Crystal	Symmetry	System	Method	Remark	Result
Ta2N	P-31m	interstitial P, P takes a site of N and pushes that atom out, under 1 bar of P2, if no compound forms	r2SCAN+rVV10 on rescaled r2SCAN geometries	not checked against measurements; the lowest interstitial has a host atom off its site, which may take a high barrier to reach; in the undisturbed crystal it would dissolve less, bind to vacancies more strongly and perhaps move faster	log₁₀ solubility of P (P/host atomic ratio) at 100 °C -21.8; log₁₀ solubility of P (P/host atomic ratio) at 400 °C -14.4; log₁₀ solubility of P (P/host atomic ratio) at 800 °C -10.8
SeZn	F4̄3m	under (111)[112̄] shear, all other stress components relaxed	r²SCAN	-	shear stress based on instantaneous area at a shear strain γ of 42% 4.57 GPa; shear stress based on instantaneous area at a shear strain γ of 45.5% 4.78 GPa; shear stress based on instantaneous area at a shear strain γ of 49% 4.98 GPa; shear stress based on instantaneous area at a shear strain γ of 52.5% 5.10 GPa; shear stress based on instantaneous area at a shear strain γ of 56% 5.17 GPa; shear stress based on instantaneous area at a shear strain γ of 59.5% 5.11 GPa
alpha-quartz O₂Si	P3₂21	C_Si–S_O complex, charge -1, spin 1/2, about C1 symmetry, nucleus: Si with 4 O at 1.60 to 1.62 Å, 2.92 Å from the atom with the most spin	PBEsol on HSE06 geometries	a lower, rearranged state exists; the isotropic part lacks core polarization	isotropic part of the ²⁹Si hyperfine tensor -42.1 MHz; ²⁹Si dipolar hyperfine coupling T (A∥ = a_iso + 2T) -3.38 MHz
excess Sr atom in non-crystalline HfO₂	-	εF = Eg/2, referenced to the VBM	HSE06 on r2SCAN geometries	not checked against measurements; a learned potential made the glass	minimum-energy charge state q 2 e
reaction Cu(hfac)(vtms)* → Cu(hfac)* + vtms* on Al-terminated θ-CuAl2(001) precovered with 5.5 C2H5 per nm²	-	1.83 nm² cell, hfac: hexafluoroacetylacetonate, vtms: vinyltrimethylsilane, SiC5H12	harmonic transition-state theory on rev-vdW-DF2	this method missed its lab check on clean surfaces' barriers; the surface itself rearranges; it may split as it lands; no saddle was found on the path; may be too fast, as any rise to the separated fragments isn't counted	log10 k_fwd (s⁻¹) at 200 °C 1.6; log10 k_fwd (s⁻¹) at 300 °C 3.9; log10 k_fwd (s⁻¹) at 400 °C 5.6
a-In-Ga-O (cation ratio In:Ga = 1:5)	-	O atom (neighbours Ga at 1.87 Å (which has 4 O), Ga at 1.90 Å (5 O), Ga at 2.15 Å (3 O); 3.08 Å from the defect) at an O vacancy holding one H (charge -1; as H on metal; the missing O was bonded to 3 Ga; nearest metals Ga at 1.8 Å, Ga at 1.8 Å, Ga at 2.0 Å, Ga at 3.3 Å and Ga at 3.6 Å)	LAK on r2SCAN geometries	such values missed their lab check; a learned potential made the glass; metals trap two of the electrons, and in HSE06 such forms are almost never as stable as charge +1	NQCC C_Q for ¹⁷O 5.88 MHz; quadrupolar asymmetry parameter ηQ 0.18
ordered Mg₀.₅Zn₀.₅O	Pmc2₁	Cr_Zn center, atomically ordered alloy	r2SCAN with HSE06 band edges	less sure for a partly filled d or f shell; an unsure finite-size correction; the host's gap may be too narrow; this method missed its lab check	(2+/+) charge transition level above the VBM 1.97 eV; (2+/+) charge transition level below the CBM 1.90 eV
AlNTi₂	P6₃/mmc	vacancy-mediated migration of La, on the Al sublattice, in a pair with one Al vacancy	r²SCAN	-	μ(La) at the transition state 0 μB; defect relaxation volume in the saddle-point configuration 12.0 Å³; minimum La-Ti distance at the transition state 2.72 Å; minimum La-Al distance at the transition state 2.81 Å
the reaction Ti(cyclo[CCHCHCHCH])* → Ti* + cyclo[CCHCHCHCH]* on N/Ti-terminated TiN(100)	-	-	harmonic transition-state theory on optB88-vdW//rev-vdW-DF2	the same calculation in rev-vdW-DF2 missed its lab check on barriers	log10 k_fwd (s⁻¹) at 200 °C -16.5; log10 k_fwd (s⁻¹) at 300 °C -11.2; log10 k_fwd (s⁻¹) at 400 °C -7.5; log10(k_rev/s⁻¹) at 300 °C, per site at unit coverages 8.8
beta-N₄Si₃	P6₃/m	Pd_Si center, charge -2, spin 1, about Cs symmetry, nucleus: N with 2 Si at 1.65 Å and 1 Pd at 2.06 Å, 2.06 Å from the atom with the most spin	PBEsol on HSE06 geometries	-	¹⁴N Fermi contact hyperfine constant 20.0 MHz; axial part b of the ¹⁴N hyperfine interaction (A∥ = a_iso + 2b) 4.62 MHz; e²Qq/h (¹⁴N) -2.13 MHz; site spin magnetisation (Voronoi-cell integration) 0.194 electrons
hydroxylated monoclinic ZrO₂ (1̄11) facet with 4.5 μ-OH groups per nm²	-	surface Zr atom (bonded to 6 O, and to N of the adsorbate; 1.5 Å below the adsorbate-free surface's top heavy atom) beside intact adsorbed SiH(NMe2)3, θ = 0.75 nm⁻²	HSE06 ΔSCF on r2SCAN+rVV10 geometries	its lab check passed, but had no case like this; a bond of the surface opens; less sure for a transition metal in a compound	ΔBE(Zr 3d5/2) vs. the substrate peak -0.18 eV
wurtzite GaN	P63mc	Li on Ga's site next to P on N's site, charge -1, spin 1/2, about C3v symmetry, nucleus: Ga with 3 N at 1.93 to 1.95 Å and 1 P at 2.24 Å, 2.24 Å from the atom with the most spin, mean of 3 alike	r2SCAN on HSE06 geometries	the isotropic part lacks core polarization; in a test radical the isotropic part was over 25% off the all-electron value	⁶⁹Ga isotropic hyperfine coupling -25.3 MHz; axial hyperfine coupling constant b of ⁶⁹Ga (with A∥ = a + 2b) 4.27 MHz
amorphous oxide with a metal composition of In:Ga:Zn = 1:4:1	-	Ga atom (with a share of the trapped electrons; neighbours O at 1.79, 1.99 and 2.15 Å; nearest metal In at 2.63 Å; 1.9 Å from the defect) at an O vacancy holding one H (charge -1; as H on metal; the missing O was bonded to 1 In and 2 Ga; nearest metals In at 1.7 Å, Ga at 1.9 Å, Ga at 1.9 Å, Ga at 3.2 Å and Ga at 3.6 Å)	r²SCAN	such values missed their lab check; a learned potential made the glass; metals trap two of the electrons, and in HSE06 such forms are almost never as stable as charge +1	⁷¹Ga quadrupolar coupling constant C_Q -44.1 MHz; quadrupolar asymmetry parameter ηQ 0.44
gaseous ScCp2(SiH3)	-	name: bis(cyclopentadienyl)(silyl)scandium	ωB97M-V//ωB97X-D3(BJ)	-	Sc 3d contribution to the orbital occupied by the extra electron at the optimized anion geometry 64 %; C 2p contribution to the orbital occupied by the extra electron at the optimized anion geometry 12 %; Sc 4s contribution to the orbital occupied by the extra electron at the optimized anion geometry 10 %; excess-electron MO fraction outside the free atoms' occupied AO shells (optimized anion) 13 %; root-mean-square (RMS) radius of the orbital occupied by the extra electron in the geometry-optimized anion 1.7 Å
the gas-phase insertion MoHCp(CO)3 + SiH2 → Mo(SiH3)Cp(CO)3	-	-	PW6B95-D3(BJ)//ωB97X-D3(BJ)	the same calculation in ωB97M-V missed its lab check on transition metals' reaction enthalpies	H(products) − H(reactants) at 298 K -277.5 kJ/mol
gaseous SnMe2	-	name: dimethyltin	binary-encounter-Bethe (BEB) theory on Hartree-Fock orbitals with an ωB97M-V threshold	this method missed its lab check	maximum of the total ionization cross section σ_ion(E) for electron collisions 10.8 Å²
V/Au(111) (single adatom)	-	-	r2SCAN+rVV10	-	shortest distance to an Au atom at the most stable adsorption site 2.61 Å; adsorption height at the most stable site, measured from the clean surface's topmost atom 1.96 Å; Bader charge in the ground-state adsorption site 0.98 e; absolute Hirshfeld spin moment of the adatom at its most stable site 3.22 μB; energy cost of moving from the fcc to the hcp hollow 0.011 eV
Si₃N₄/GaN stack with interfaces on the polar GaN faces	-	N atom (bonded to 3 Si at 1.68 to 1.81 Å; 2.8 Å from the defect's centre; 5.1 Å into the amorphous Si3N4 from the interface at the Ga face (0001) of GaN) at an N dangling bond (backed by two Si) (charge -1; 3.2 Å into the amorphous Si3N4 from the interface at the Ga face (0001) of GaN) in a stack	r2SCAN ΔSCF on HSE06 geometries	atoms' shifts narrowly missed their lab check; one small model of the interface; the defect has rebonded away from its first site; includes this model's interface dipole	N 1s CLS vs. the mean BE in the defect-free GaN interior -0.13 eV
orthorhombic Hf₀.₅Zr₀.₅O₂ slab between the (111) surfaces of two TiN electrodes, with a further 5.6 O atoms per square nanometre	-	interstitial N (1.4 Å outside the electrode's outer plane that the polarization points away from; nearest its centre are N at 0.0 Å, Ti at 2.0 Å and Ti at 2.1 Å) in a stack	PBEsol on r2SCAN geometries	atoms' shifts narrowly missed their lab check; one small model of the interface; the oxide has a head-to-head domain wall; includes a wider rearrangement of the stack; atoms move off their sites	initial-state Ti 2p XPS shift produced by the defect at a single atomic site 2.0 Å from its center 0.09 eV; initial-state Ti 2p XPS shift produced by the defect at a single atomic site 2.1 Å from its center 0.00 eV; initial-state Zr 3d XPS shift produced by the defect at a single atomic site 2.2 Å from its center -0.46 eV; initial-state Ti 2p XPS shift produced by the defect at a single atomic site 2.3 Å from its center -0.37 eV; initial-state Zr 3d XPS shift produced by the defect at a single atomic site 2.4 Å from its center -0.58 eV; initial-state O 1s XPS shift produced by the defect at a single atomic site 2.5 Å from its center -1.50 eV
a-In-Zn-O (cation ratio In:Zn = 1:1)	-	O atom (bonded to 3 In and 1 Zn at 1.99 to 2.24 Å), defect-free, melt-quenched sample 5	HSE06 on r2SCAN geometries	such values missed their lab check; a learned potential made the glass	NQCC C_Q for ¹⁷O 4.11 MHz
the second intermediate in the aqueous cleavage of the Si-O bond of Si(OSiH3)(OH)2-OH (a cluster model of SiO2) by HF2⁻ with NH4⁺	-	3 further explicit waters, etchant at 1 mol/L, its parts already together, associative path; at this point: adduct	B3LYP-D4/C-PCM	-	Si–O_LG distance (LG: leaving group) 1.663 Å; d(Si–F) of the new bond 1.705 Å; angle between the newly formed bond and the leaving-group bond 93 deg
(001)-oriented polar orthorhombic Hf₀.₅Zr₀.₅O₂ (space group Pca2_1) between short-circuited oxygen-terminated RuO₂(100) electrodes	-	8 cation planes thick, ordered alloy, rutile RuO2 strained to fit the film, abrupt single-domain model, polarization counted from cubic fluorite, with 1 O removed for each outermost cation at its top interface, polarized away from the top interface	LDA on r2SCAN+rVV10 geometries	not checked against measurements; an electrode reconstructed; sensitive to spin	out-of-plane electric field in the film (negative when opposite to the polarization) -2.4 MV/cm
breakdown of SiCl₃CH₃ already adsorbed on cobalt (0001) into CH₃* and SiCl₃*	-	-	rev-vdW-DF2	not checked against measurements	reaction energy with each species adsorbed separately -0.78 eV
the aqueous equilibrium [Ir(H2O)6]³⁺ + C2O4²⁻ ⇌ [Ir(C2O4)(H2O)4]⁺ + 2 H2O	-	ligand, in any protonation state: oxalate	r2SCAN-D4/SMD//B3LYP-D4 with no outer waters	the same calculation in ωB97M-V/SMD missed its lab check; the method's mean absolute error on like measurements is 10.1 log units	log K for binding at 25 °C 28.4